DFT results

| crystal | symmetry | case | method | remark | Fermi contact term for ⁶⁹Ga [MHz] | ⁶⁹Ga anisotropic hyperfine parameter b (A∥ = a + 2b) [MHz] |
|---|---|---|---|---|---|---|
| wurtzite GaN | P63mc | Be on Ga's site next to Mn on Ga's site, charge -1, spin 2, about Cs symmetry, nucleus: Ga with 4 N at 1.92 to 1.96 Å, 3.23 Å from the atom with the most spin, mean of 2 alike | PBEsol on HSE06 geometries | the isotropic part lacks core polarization | 13.4 | 0.72 |